Computed values

[transition-state theory on HSE06-D3(BJ)//r2SCAN+rVV10] amorphous SiO2 with 4.1 OH per nm², reaction [C2H2N3]* + Hf(NMe2)4 → NMe2* + [C2H2N3]Hf(NMe2)3 (Hf(NMe2)4 = tetrakis(dimethylamido)hafnium) at a full inhibitor layer of 1,2,4-triazole (bound by triazole + OH* → C2H2N3* + H2O; 3.4 per nm²), 1.45 nm² cell, gas at 10 Pa (remark: not checked against measurements; from a constrained structure, not a true saddle; one patch of a glass that a learned potential made; the slab has a lower form; with estimated vibrations): Arrhenius activation energy referenced to the adsorbed state at 250 °C = 0.94 eV, log k (base 10, k in s⁻¹) for the surface reaction from the adsorbed state at 250 °C = 4.0, log10 kr (reverse reaction, kr in s⁻¹) at 250 °C = -3.6, base-10 logarithm of the reactive sticking coefficient, 250 °C = -9.0